DFT results

With ωB97X-D3(BJ), we obtain for gaseous SiH3(hmds)⁺ (doublet, cation of: (bis(trimethylsilyl)amino)silane) a charge of the central silicon atom in the Hirshfeld scheme of 0.43 e, a Hirshfeld charge per terminal H on the central Si atom of -0.03 e, a Hirshfeld charge on the bis(trimethylsilyl)amido ligand of 0.68 e, a Hirshfeld spin population on the central Si atom of 0.04, a Hirshfeld atomic spin population of each lone hydrogen atom on the central silicon of 0.03 and a Hirshfeld spin population on the bis(trimethylsilyl)amido ligand of 0.90.
With ωB97X-D3(BJ), we obtain for gaseous Si(SiH3)Cl3 (name: trichloro(silyl)silane) a charge of the central silicon atom in the Hirshfeld scheme of 0.26 e, a Hirshfeld charge of the silyl group of 0.04 e and a net charge on each Cl atom from Hirshfeld population analysis of -0.10 e.